O interstitial in an Pt(111)/amorphous HfO2/Pt(111) stack, interface #2, 1.9 Å from the electrode's outermost atomic layer, 9.9×10¹³/cm² by PBEsol (remark: one site in one model; includes a wider rearrangement of the stack; only its sign was checked against measurements) -> change in electron barrier height, ΔΦ_B,n (positive = higher EWF) 0.42 eV
TiN(111)/orthorhombic Hf0.5Zr0.5O2/TiN(111) heterostructure with one O atom replaced by N, site coordinated to 2 Hf and 3 Ti, 1.4 Å from the electrode's surface plane at interface 2, 6.3×10¹³ cm⁻² by PBEsol (remark: one site in one model; the oxide holds a little charge at the Fermi level; only its sign was checked against measurements) -> change in electron barrier height, ΔΦ_B,n (positive = higher EWF) 0.04 eV
O-for-N substitution in the TaN(001)/a-HfO2/TaN(001) stack (excess O: 4.8 nm⁻²), site coordinated to 1 Hf and 5 Ta, 0.9 Å from the electrode's surface plane at interface 1, 8.0×10¹³ cm⁻² by HSE06 (remark: one site in one model; only its sign was checked against measurements) -> change in electron barrier height, ΔΦ_B,n (positive = higher EWF) -0.02 eV
substitutional Ti_Hf in the TiN(001)-electrode/a-HfO2/TiN(001)-electrode stack, site coordinated to 1 N and 5 O, 2.1 Å from the electrode's surface plane at interface 1, 8.6×10¹³ cm⁻² by HSE06 (remark: one site in one model; only its sign was checked against measurements) -> change in electron barrier height, ΔΦ_B,n (positive = higher EWF) 0.25 eV
C_O in the Ti3AlC(001)–m-HfO2(001)–Ti3AlC(001) capacitor stack, site coordinated to 2 Hf and 1 Ti, 1.5 Å from the electrode's surface plane at interface 1, 7.5×10¹³ cm⁻² by HSE06 (remark: one site in one model; the defect moves or rebonds away from this site; run without spin; only its sign was checked against measurements) -> change in electron barrier height, ΔΦ_B,n (positive = higher EWF) 0.17 eV
N interstitial in a TaN(001)/amorphous SiO2/TaN(001) stack containing 4.0 additional O per nm², interface #1, 2.0 Å from the electrode's outermost atomic layer, 8.0×10¹³/cm² by HSE06 (remark: one site in one model; includes a wider rearrangement of the stack; another form of the defect shifts it differently; only its sign was checked against measurements) -> change in electron barrier height, ΔΦ_B,n (positive = higher EWF) 0.34 eV
an O vacancy in a stack of amorphous ZrO2 between TiN(001) electrodes with 5.2 more O per nm², 1.9 Å from the electrode's outer plane at interface 1, at a site bonded to 1 Ti + 2 Zr, 8.6×10¹³ per cm² by HSE06 (remark: one site in one model; only metastable here; includes a wider rearrangement of the stack; only its sign was checked against measurements) -> change in electron barrier height, ΔΦ_B,n (positive = higher EWF) -0.24 eV
F interstitial in an Ru(0001)/amorphous Al2O3/Ru(0001) stack, interface #1, 2.2 Å from the electrode's outermost atomic layer, 10.5×10¹³/cm² by LAK (remark: one site in one model; another form of the defect shifts it differently; only its sign was checked against measurements) -> change in electron barrier height, ΔΦ_B,n (positive = higher EWF) 0.15 eV
Y on Al's site in a stack of amorphous Al2O3 between Mo(110) electrodes with 6.2 more O per nm², 2.4 Å from the electrode's outer plane at interface 1, at a site bonded to 5 O, 8.9×10¹³ per cm² by HSE06 (remark: one site in one model; only its sign was checked against measurements) -> change in electron barrier height, ΔΦ_B,n (positive = higher EWF) 0.04 eV
H-substituted O site in an a-HfO2 stack with W(110) electrodes on both sides and 6.2 more O per square nanometre, site coordinated to 1 Hf and 2 W, 1.3 Å from the electrode's surface plane at interface 1, 8.8×10¹³ cm⁻² by PBEsol (remark: one site in one model; only its sign was checked against measurements) -> change in electron barrier height, ΔΦ_B,n (positive = higher EWF) -0.05 eV
oxygen interstitial in an amorphous Ta2O5 capacitor stack with TiN(001) electrodes and 5.2 additional O atoms per nm², interface #1, 1.8 Å from the electrode's outermost atomic layer, 8.6×10¹³/cm² by LAK (remark: one site in one model; includes a wider rearrangement of the stack; only its sign was checked against measurements) -> change in electron barrier height, ΔΦ_B,n (positive = higher EWF) 0.11 eV
O vacancy in a stack of orthorhombic Hf0.5Zr0.5O2 between W(001) electrodes, site coordinated to 1 W and 2 Zr, 1.9 Å from the electrode's surface plane at interface 2, 7.5×10¹³ cm⁻² by PBEsol (remark: one site in one model; the oxide holds a little charge at the Fermi level; only its sign was checked against measurements) -> change in electron barrier height, ΔΦ_B,n (positive = higher EWF) -0.08 eV
interstitial O in a stack of amorphous HfO2 and amorphous SiO2 between TiN(001) electrodes with 1.7 more O per nm², 3.2 Å inside the electrode from interface 1 (with the amorphous HfO2), 8.6×10¹³ per cm² by LAK (remark: one site in one model; only its sign was checked against measurements) -> change in electron barrier height, ΔΦ_B,n (positive = higher EWF) -0.03 eV
Al on Ru's site in a stack of amorphous HfO2 between Ru(0001) electrodes, interface 1, first electrode layer from the oxide, 1 hafnium and 9 ruthenium neighbours, N = 10.5×10¹³ cm⁻² by PBEsol (remark: one site in one model; only its sign was checked against measurements) -> change in electron barrier height, ΔΦ_B,n (positive = higher EWF) -0.06 eV
La-substituted Ta site in an a-Al2O3 stack with TaN(001) electrodes on both sides and 4.8 more O per square nanometre, site coordinated to 5 N and 1 O, 0.8 Å from the electrode's surface plane at interface 1, 8.0×10¹³ cm⁻² by LAK (remark: one site in one model; includes a wider rearrangement of the stack; only its sign was checked against measurements) -> change in electron barrier height, ΔΦ_B,n (positive = higher EWF) -0.14 eV
interstitial B in a stack of amorphous SiO2 sandwiched between Mo(110) electrodes, with an excess of 1.8 O per nm², interface #1, 1.7 Å from the electrode's outermost atomic layer, 8.9×10¹³/cm² by LAK (remark: one site in one model; includes a wider rearrangement of the stack; another form of the defect shifts it differently; only its sign was checked against measurements) -> change in electron barrier height, ΔΦ_B,n (positive = higher EWF) -0.28 eV
O_i in the Ru(0001)/a-SiO2/Ru(0001) stack with 1.1 excess O per nm², interface #2, 1.1 Å from the electrode's outermost atomic layer, 10.5×10¹³/cm² by r²SCAN (remark: one site in one model; only its sign was checked against measurements) -> change in electron barrier height, ΔΦ_B,n (positive = higher EWF) 0.08 eV